Computed values

- SiCl₃ adsorbate on Si-terminated Mo₃Si(110) bearing 8.9 O atoms nm⁻², supercell area of 1.35 nm²: optB88-vdW//rev-vdW-DF2 (remark: the same calculation in rev-vdW-DF2 missed its lab check on clean surfaces; the layer has a lower arrangement that the search missed) formation energy (against HCl(g), SiH4(g) and H2(g)) -3.02 eV
- wurtzite aluminium nitride (space group P6₃mc), S–vacancy complex (SN–VAl), minimum-energy configuration at every charge state: DD-r2SCAN (remark: not checked against measurements) relaxation volume (charge -2, Fermi level at the valence band top) 11.9 Å³, relaxation volume (charge -2, Fermi level at the conduction band bottom) -2.1 Å³, slope of the formation energy with tensile biaxial strain in the (001) plane (charge -2, Fermi level at the valence band top) -498 meV/%, slope of the formation energy with tensile strain under uniaxial stress along [100] (charge -2, Fermi level at the valence band top, minimum over orientations) -192 meV/%, slope of the formation energy with tensile strain under uniaxial stress along [100] (charge -2, Fermi level at the valence band top, maximum over orientations) -170 meV/%
- cubic boron nitride, C–Mg complex (CN–MgB), charge +1, spin 1/2, about C1 symmetry, nucleus: B with 4 N at 1.53 to 1.56 Å, 1.53 Å from the atom with the most spin, mean of 2 alike: HSE06 hybrid DFT (remark: probably depends on the cell's size; in a test radical the isotropic part was over 25% off the all-electron value) principal ¹¹B hyperfine value (smallest in size) -12.3 MHz, principal ¹¹B hyperfine value (middle in size) -16.6 MHz, principal ¹¹B hyperfine value (largest in size) -18.5 MHz, core-polarization part of the isotropic ¹¹B hyperfine coupling 0.65 MHz
- 3C-SiC (space group F-43m), Cu on Si's site, 3C polytype, charge -1, spin 1, about C3v symmetry, nucleus: Cu with 4 C at 1.99 to 2.02 Å, part of the defect and with the most spin: HSE06 hybrid DFT (remark: not checked against measurements) quadrupole coupling eQVzz/h of ⁶³Cu 77.1 MHz, field-gradient asymmetry η 0.00
- TaN (space group P-62m), Co on N's site: PBEsol on r2SCAN geometries (remark: not checked against measurements; may not be converged with the cell's size) solution energy (against bulk Co and N2) 6.37 eV
- a-InGaZnO (In:Ga:Zn = 5:1:3), In atom (neighbours O at 2.09, 2.18, 2.27, 2.28 and 2.38 Å; H at 1.79 Å; nearest metal Zn at 2.95 Å; 1.79 Å from the defect) at an O vacancy with one H 3.0 Å away (charge -1; as H on metal; the missing O was bonded to 1 Ga and 2 Zn; the metals nearest to the vacant site are Ga at 1.6 Å, Zn at 1.7 Å, Zn at 2.0 Å, Zn at 3.0 Å and Zn at 3.2 Å): r2SCAN meta-GGA (remark: such values missed their lab check, which had only other elements; a learned potential made the glass; it may ionize in a larger cell; metals trap two of the electrons, and in HSE06 such forms are almost never as stable as charge +1) quadrupole coupling C_Q of ¹¹⁵In -336 MHz, field-gradient asymmetry η 0.60
- Si dangling bond back-bonded to three Si atoms near the HfO₂/Si(001) interface, 0.7 Å into the Si from interface 2, the lower (001) face of Si against HfO2, total charge 0, reaction: Si• + H2S → Si-SH + H: HISS (remark: one path at one site in one model; the released atom ends up bonded, not free; the reactants have a lower arrangement; not checked against measurements) energy of the initial state relative to the neutral dangling bond alone and H2S in the gas 0.40 eV
- O-covered Mo(110) (0.50 ML, threefold sites, 2×1), surface Mo atom (bonded to 2 O and 10 Mo, and to N of the adsorbate; 1.0 Å below the adsorbate-free surface's top heavy atom) beside reacted Hf(NEtMe)4 (split into C9H24HfN3 (on Mo and O) and C3H8N (on Mo)), at a coverage of 0.55/nm²: r2SCAN+rVV10 (remark: other products may be lower) shortest bond length Mo-O 2.08 Å, longest bond length Mo-O 2.09 Å, shortest bond length Mo-Mo 2.56 Å, longest bond length Mo-Mo 3.28 Å, bond length Mo-N (to the adsorbate) 2.21 Å